alpha-Ge$_{3}$N$_{4}$, S$_{N}$ (site 3 of 4), substitution level 1/16 | r2SCAN meta-GGA | net spin moment of the cell 1 μB | largest spin moment on one atom 0.136 μB
HfZrSi$_{2}$O$_{8}$ (space group I-4m2), Al$_{Si}$ (site 2 of 2), substitution level 1/6 | DFT (PBEsol) (remark: doubtful) | net spin moment of the cell 0.090 μB | largest spin moment on one atom 0.008 μB
Pb$_{3}$ZrTi$_{2}$O$_{9}$ (space group Cmm2), Sb$_{Ti}$, substitution level 1/4 | DFT (PBE) | net spin moment of the cell 1 μB | largest spin moment on one atom 0.102 μB
BN, Si$_{B}$ in a sheet, substitution level 1/16 | RPBE | net spin moment of the cell 1 μB | largest spin moment on one atom 0.706 μB
K$_{2}$NaCl$_{3}$ (space group P-3m1), neutral v$_{Cl}$ (next to 3 K and 3 Na), -1.2% biaxial strain in the (0001) plane (cubic {111}), 24-atom supercell | DFT (PBE) | net spin moment of the cell 0.939 μB | largest spin moment on one atom 0.011 μB
InAlO3 (space group P63/mmc), Mg substituting for Al, 1 in 6 | DFT (PBE) | net spin moment of the cell 0.998 μB | largest spin moment on one atom 0.124 μB
Li$_{2}$TaPO$_{6}$ (space group R3), neutral v$_{P}$, supercell of 40 atoms | AM05 (remark: doubtful) | net spin moment of the cell 0.002 μB | largest spin moment on one atom 0.000 μB
GeSiN2O (space group P21), neutral Si vacancy, 30-atom cell | DFT-LDA | net spin moment of the cell 4 μB | largest spin moment on one atom 0.840 μB
YAl$_{7}$N$_{8}$ (space group Cmmm), C$_{N}$ (site 2 of 3), doped with 12.5% carbon | SCAN (remark: doubtful: the moment doesn't fit the electron count, so bands are partly filled on this k-mesh) | net spin moment of the cell 0.898 μB | largest spin moment on one atom 0.259 μB
CaZrTa$_{2}$O$_{8}$ (space group C2), Mo$_{Ta}$ (site 2 of 2), substitution level 1/4 | DFT (PBEsol) | net spin moment of the cell 1 μB | largest spin moment on one atom 0.751 μB
In2Al2Se3Te3, neutral Te-on-In antisite (5-fold site) in a sheet, 20-atom cell | DFT (PBE) (remark: doubtful) | net spin moment of the cell 0.333 μB | largest spin moment on one atom 0.053 μB
GeSiO$_{4}$ (space group Pmn2$_{1}$), N$_{O}$ (next to 1 Ge and 2 Si), doped with 6.25% nitrogen | MS2 | net spin moment of the cell 1 μB | largest spin moment on one atom 0.311 μB
Mg$_{6}$ZnO$_{7}$ (space group R-3m), N$_{O}$ (site 3 of 4), doped with 14.3% nitrogen | DFT (PBEsol) (remark: doubtful: the moment doesn't fit the electron count, so bands are partly filled on this k-mesh) | net spin moment of the cell 0.802 μB | largest spin moment on one atom 0.662 μB
hexagonal WO$_{3}$ (space group P6/mmm), neutral v$_{W}$, supercell of 24 atoms | r2SCAN meta-GGA (remark: doubtful: the moment doesn't fit the electron count, so bands are partly filled on this k-mesh) | net spin moment of the cell 2.802 μB | largest spin moment on one atom 0.387 μB
Ga$_{2}$AlAs$_{3}$ (space group P3m1), neutral Ga$_{As}$ (next to 1 Al and 3 Ga), supercell of 54 atoms | optB86b-vdW (remark: doubtful) | net spin moment of the cell 0.003 μB
PdCoO$_{2}$ delafossite, Fe$_{Co}$, doped with 14.3% iron | DFT-LDA (remark: doubtful) | net spin moment of the cell 0.678 μB